Computed values

Task: estimate the HSE06 hybrid DFT result for triclinic In$_2$Ga$_4$ScAlO$_{12}$ in P1 (remark: doubtful: it includes the strain energy of another functional's geometry).
Answer: energy of mixing ΔE$_{mix}$ (reference states: InGa$_2$AlO$_6$ and InGa$_2$ScO$_6$, both in space group Cm) 1.790 meV per atom